Computed values

compound	symmetry	theory	hole effective mass at 14° from the c axis [m_e]	effective mass of holes at 14° to the bc-plane normal [m_e]	b-axis hole effective mass [m_e]
CeMn2I8	C2/m	r2SCAN+U+rVV10	2.3	3.4	4.5